{"formula": "Mg2SI2(0001) slab", "sg": "P-3c1, no. 165", "xc": "r²SCAN+rVV10", "surface energy [J/m²]": 0.1}
{"formula": "Bi31TcAs16TeS31", "sg": "Pm, no. 6", "xc": "r²SCAN+rVV10", "cell volume per atom [Å^3/atom]": 26}
{"formula": "ScMo(PO4)3", "sg": "R-3, no. 148", "xc": "r2SCAN meta-GGA", "cell volume per atom [Å^3/atom]": 14}
{"formula": "PbNbF6", "sg": "R-3m, no. 166", "xc": "r2SCAN meta-GGA", "remark": "with spin-orbit coupling", "E_hull (compound itself excluded from the hull) [meV/atom]": 89}
{"formula": "MgSb2", "sg": "Immm, no. 71", "xc": "r²SCAN+rVV10", "shear modulus μ [GPa]": 27, "Young's modulus (Y) [GPa]": 71}
{"formula": "scheelite CaWO4", "case": "start: r²SCAN", "xc": "GW (G₀W₀@r²SCAN)", "computed electronic band gap [eV]": 6.5}
{"formula": "Ba6Ti4O13(O2)", "sg": "P4/nmm, no. 129", "xc": "HSE06 hybrid DFT", "computed E_g (direct) [eV]": 3.26}
{"formula": "SeS", "sg": "P3_221, no. 154", "xc": "HSE06+D3", "HSE06 main Raman peak position in the region above 50 cm⁻¹ [cm-1]": 372, "HSE06 differential Raman cross section per unit volume of the most intense peak above 50 cm⁻¹ [10⁻⁹ per cm and steradian]": 4910.4, "HSE06 Raman efficiency summed over all non-longitudinal modes above 50 cm⁻¹ [10⁻⁹ per cm and steradian]": 8914.5, "area of the most intense Raman band as a percentage of the total spectral area (HSE06) [%]": 55, "maximum phonon frequency ω_max at Γ (HSE06, no NAC) [cm-1]": 381}
{"formula": "Ba2IrO4", "sg": "I4/mmm, no. 139", "xc": "r2SCAN meta-GGA", "shear modulus μ [GPa]": 55, "Young's modulus (Y) [GPa]": 143}
{"formula": "monoclinic CoGe(31-1) slab", "case": "slab: large", "xc": "RPBE", "ΔE_H (RPBE) [eV]": -0.21, "ΔE_S (RPBE) [eV]": -0.95, "hydrogen adsorption energy minus sulfur adsorption energy calculated with the RPBE functional [eV]": 0.75}
{"formula": "MoGe2", "sg": "Pnma", "xc": "r2SCAN meta-GGA", "ρ [g cm⁻³]": 8.50, "E_hull (compound itself excluded from the hull) [meV/atom]": -75, "cohesive energy [eV atom⁻¹]": 4.61, "N(E_F) [per eV per atom]": 0.10, "experiment": "MoGe2 (β, MoSi2 type, I4/mmm): density 8.91 g/cm³ (X-ray)"}
{"formula": "Rb13K4CuC18O18N18", "sg": "C2, no. 5", "xc": "derived from HSE06, and from the study of self-trapping (r²SCAN, with the carrier's self-interaction removed), with any spin-orbit correction", "computed separation of the self-trapped hole level from the CBM (any SOC correction included in the gap) [eV]": 1.59}